Computed values

Crystal  Symmetry  System  Method  Remark  A_iso(⁵⁵Mn) [MHz]  A_aniso(⁵⁵Mn) (A∥ = A_iso + 2A_aniso) [MHz]
wurtzite gallium nitride  -  defect pair of a N vacancy defect and Mn at the Ga position, charge +1, spin 2, about Cs symmetry, nucleus: Mn with 3 N at 1.92 to 1.93 Å, part of the defect and with the most spin  DD-PBE0 on HSE06 geometries  transition-metal guests' couplings missed their lab check; the orbital term is left out, and may be large  -30.7  18.7
beta-gallium oxide  C2/m, monoclinic  Mn at the Ga position, charge -1, spin 5/2, on the Ga site with 6 O at a mean 2.00 Å, about Cs symmetry, nucleus: Mn with 6 O at 2.06 to 2.25 Å, part of the defect and with the most spin  DD-PBE0 on HSE06 geometries  transition-metal guests' couplings missed their lab check; the orbital term is left out, and may be large  -160  -1.06